With PBEsol on HSE06 geometries, we obtain for lead incorporated on the silicon sublattice in beta-trisilicon tetranitride (charge -1, spin 1/2, about Cs symmetry, nucleus: Si with 4 N at 1.66 to 1.77 Å, 3.08 Å from the atom with the most spin, mean of 2 alike) (remark: this charge is never the stable one) a ∫(ρ↑ − ρ↓) dV over the atom's Voronoi cell of 0.009 electrons. Calculations on F on C's site next to vanadium (V, which isn't a vacancy) on Si's site in 4H-SiC [P63mc] (4H polytype, charge -1, spin 3/2, on the hexagonal site of Si and the quasi-cubic site of C, about Cs symmetry, nucleus: V with 1 F at 1.97 Å and 3 C at 2.04 to 2.13 Å, part of the defect and with the most spin) with HSE06 yield a ∫(ρ↑ − ρ↓) dV over the atom's Voronoi cell of 2.244 electrons, an integrated s spin density inside the atomic PAW sphere of 0.020 electrons, a spin-up minus spin-down p occupation in the atom's PAW sphere of 0.043 electrons and a d-orbital spin population in the atom's PAW sphere of 2.035 electrons. With r2SCAN on HSE06 geometries, we obtain for platinum incorporated on the titanium sublattice in rutile (titanium(IV) oxide) (charge +2, spin 1, about C1 symmetry, nucleus: O with 3 Ti at 1.92 to 1.99 Å, 2.77 Å from the atom with the most spin, mean of 2 alike) a ∫(ρ↑ − ρ↓) dV over the atom's Voronoi cell of 0.020 electrons. With HSE06, we obtain for gold on a lattice site neighboring gallium on a lattice site in c-elemental silicon (charge -1, spin 1/2, about Cs symmetry, nucleus: Si with 3 Si at 2.32 to 2.36 Å and 1 Au at 2.36 Å, 4.1 Å from the atom with the most spin) a ∫(ρ↑ − ρ↓) dV over the atom's Voronoi cell of 0.003 electrons, an integrated s spin density inside the atomic PAW sphere of -0.003 electrons, a spin-up minus spin-down p occupation in the atom's PAW sphere of -0.006 electrons and a d-orbital spin population in the atom's PAW sphere of 0.005 electrons. With r2SCAN on HSE06 geometries, we obtain for beryllium on a lattice site neighboring nitrogen on a lattice site in cubic diamond (carbon) (charge +1, spin 1, about C3v symmetry, nucleus: C with 4 C at 1.54 to 1.55 Å, 2.43 Å from the atom with the most spin, mean of 6 alike) a ∫(ρ↑ − ρ↓) dV over the atom's Voronoi cell of 0.033 electrons. Calculations on barium incorporated on the hafnium sublattice neighboring tungsten incorporated on the hafnium sublattice in monoclinic hafnium(IV) oxide (charge -1, spin 1/2, about C1 symmetry, nucleus: W with 6 O at 1.76 to 2.11 Å, part of the defect and with the most spin) with HSE06 yield a ∫(ρ↑ − ρ↓) dV over the atom's Voronoi cell of 0.766 electrons, an integrated s spin density inside the atomic PAW sphere of 0.045 electrons, a spin-up minus spin-down p occupation in the atom's PAW sphere of 0.004 electrons, a d-orbital spin population in the atom's PAW sphere of 0.744 electrons and a f-projected spin magnetization within the atom's PAW sphere of 0.001 electrons. Calculations on mercury incorporated on the silicon sublattice in zinc-blende SiGe [F-43m] (an ordered alloy, charge -1, spin 1/2, about Cs symmetry, nucleus: Hg with 4 Ge at 2.50 to 2.63 Å, part of the defect, 2.63 Å from the atom with the most spin) with r2SCAN on HSE06 geometries (remark: sensitive to the k-mesh) yield a ∫(ρ↑ − ρ↓) dV over the atom's Voronoi cell of 0.109 electrons. With DD-PBE0 on HSE06 geometries, we obtain for zinc incorporated on the yttrium sublattice in cubic yttrium sesquioxide (charge +2, spin 3/2, on the Y site with 6 O at a mean 2.28 Å, about C3 symmetry, nucleus: Y with 6 O at 2.22 to 2.33 Å, 2.3 Å from the atom with the most spin, mean of 3 alike) (remark: a lower, rearranged state exists; the ground state is unsure) a ∫(ρ↑ − ρ↓) dV over the atom's Voronoi cell of -0.007 electrons. Calculations on Cd on Ti's site in tetragonal SrTiO3 [I4/mcm] (charge -1, spin 1/2, about C1 symmetry, nucleus: O with 2 Ti at 1.89 to 2.06 Å and 2 Sr at 2.72 to 2.74 Å, 2.69 Å from the atom with the most spin) with r2SCAN on HSE06 geometries (remark: this charge is never the stable one; some of the distortion may be the host's own) yield a ∫(ρ↑ − ρ↓) dV over the atom's Voronoi cell of 0.060 electrons. Calculations on C on Al's site next to Y on Al's site in alpha-Al2O3 [R-3c] (charge +2, spin 1/2, about C1 symmetry, nucleus: Y with 6 O at 2.02 to 2.38 Å, part of the defect, 4.23 Å from the atom with the most spin) with DD-PBE0 on HSE06 geometries yield a ∫(ρ↑ − ρ↓) dV over the atom's Voronoi cell of 0.001 electrons. With r2SCAN on HSE06 geometries, we obtain for molybdenum on a lattice site in germanium-I (at the measured lattice, charge 0, spin 1, about Td symmetry, nucleus: Ge with 4 Ge at 2.45 Å, 4.03 Å from the atom with the most spin, mean of 12 alike) a ∫(ρ↑ − ρ↓) dV over the atom's Voronoi cell of 0.014 electrons. With HSE06, we obtain for oxygen incorporated on the arsenic sublattice neighboring silicon incorporated on the gallium sublattice in zinc-blende gallium monoarsenide (charge +1, spin 1/2, about C1 symmetry, nucleus: Si with 1 O at 1.62 Å and 3 As at 2.38 to 2.48 Å, part of the defect, 3.96 Å from the atom with the most spin) (remark: this charge is never the stable one) a ∫(ρ↑ − ρ↓) dV over the atom's Voronoi cell of 0.011 electrons and a spin-up minus spin-down p occupation in the atom's PAW sphere of 0.004 electrons. Calculations on Si on Ga's site next to Si on Ga's site in zinc-blende GaP [F-43m] (charge +1, spin 1/2, about C2v symmetry, nucleus: Ga with 4 P at 2.35 to 2.39 Å, 3.78 Å from the atom with the most spin, mean of 4 alike) with HSE06 yield a ∫(ρ↑ − ρ↓) dV over the atom's Voronoi cell of 0.003 electrons, a spin-up minus spin-down p occupation in the atom's PAW sphere of -0.001 electrons and a d-orbital spin population in the atom's PAW sphere of 0.001 electrons. Calculations on fluorine incorporated on the oxygen sublattice neighboring nitrogen incorporated on the oxygen sublattice in hexagonal lanthanum sesquioxide [P-3m1] (charge -1, spin 1/2, on the O site with 6 La at a mean 2.73 Å and the O site with 4 La at a mean 2.39 Å, about Cs symmetry, nucleus: La with 1 N at 2.30 Å and 6 O at 2.38 to 2.83 Å, 6.69 Å from the atom with the most spin) with PBEsol on HSE06 geometries (remark: this charge is never the stable one; the defect's images may have set the spin's place) yield a ∫(ρ↑ − ρ↓) dV over the atom's Voronoi cell of 0.013 electrons. With r2SCAN on HSE06 geometries, we obtain for Hf on Ga's site next to Li on Ga's site in beta-Ga2O3 [C2/m] (charge +1, spin 1, on the Ga site with 4 O at a mean 1.84 Å and the Ga site with 6 O at a mean 2.00 Å, about C1 symmetry, nucleus: Hf with 6 O at 2.02 to 2.15 Å, part of the defect, 4.85 Å from the atom with the most spin) a ∫(ρ↑ − ρ↓) dV over the atom's Voronoi cell of 0.000 electrons. With HSE06, we obtain for manganese incorporated on the germanium sublattice in rutile germanium(IV) oxide (charge -1, spin 2, about D2h symmetry, nucleus: Mn with 6 O at 1.92 to 2.04 Å, part of the defect and with the most spin) a ∫(ρ↑ − ρ↓) dV over the atom's Voronoi cell of 3.729 electrons, an integrated s spin density inside the atomic PAW sphere of 0.021 electrons, a spin-up minus spin-down p occupation in the atom's PAW sphere of 0.027 electrons and a d-orbital spin population in the atom's PAW sphere of 3.686 electrons.